Simulation summary

BEEF-vdW gives a neutral Ni-on-B antisite in YNi3AlB (space group P6/mmm) (36-atom cell) an electronic density of states near the Fermi level (within about 0.4 eV) of 0.586 states/eV per atom.
DFT (PBEsol) predicts that a lead atom occupying a germanium lattice site (site 3 of 3) in orthorhombic ordered SrSi0.25Ge0.75 (space group Pmm2, no. 25) (1 in every 12 substituted) has an electronic density of states near the Fermi level (within about 0.4 eV) of 0.433 states/eV per atom.
r2SCAN meta-GGA gives a nickel atom occupying a cobalt lattice site (next to 9 Co and 3 Rh) in trigonal AgCo2Rh (space group P3m1, no. 156) (1 in every 18 substituted) (remark: doubtful: the cells may differ in a second way, such as a distortion that only some of them made, so their differences needn't come from the stated change) an electronic density of states near the Fermi level (within about 0.4 eV) of 0.742 states/eV per atom.
AM05 gives a tin atom occupying an aluminum lattice site (next to 6 Al, 1 Cu, 1 Pt and 4 W) in orthorhombic Al10CuPtW4 (space group Fmmm, no. 69) (1 in every 20 substituted) an electronic density of states near the Fermi level (within about 0.4 eV) of 0.327 states/eV per atom.